First-principles data

According to HSE06 on r²SCAN geometries, an O atom (bonded to 1 In and 3 Ga; 2.77 Å from the defect) at an O vacancy holding two H (charge +2; as one H on metal and a hydroxyl; the missing O was bonded to 2 In, 1 Ga and 1 Zn; nearest metals Zn at 1.9 Å, In at 2.2 Å, Ga at 2.4 Å, In at 2.6 Å and Zn at 3.2 Å) in amorphous In-Ga-Zn-O (In:Ga:Zn = 2:1:2) (remark: such values missed their lab check; a learned potential made the glass) has a C_Q (e²qQ/h) of ¹⁷O of 1.68 MHz. At the r²SCAN-D4//ωB97X-D3(BJ) level, the gas-phase dissociative electron attachment e⁻ + AsMe2Ph → AsMePh + CH3⁻ (remark: not checked against measurements) shows a thermochemical threshold at 0 K of 2.51 eV.